One impact of a neutral 25 eV Cl atom on initially bare Si(100), with buckled dimers (p(2×2)), after adding 13.5 F per nm² (incident along the normal, aimed at a point 0.1 Å from the highest Si atom, on a line that passes 1.30 Å from F 0.8 Å above the top and 1.50 Å from F 0.6 Å above the top, slab at 0 K, at the moment of the greatest force on the projectile) was studied in r2SCAN molecular dynamics (remark: one trajectory, not a mean), where its force on the projectile equals 46.9 eV/Å, its distance from the projectile to the nearest Si atom equals 1.50 Å, its depth of the projectile (below the host's highest atom, negative above it) equals -1.41 Å and its kinetic energy of the projectile equals 4.98 eV.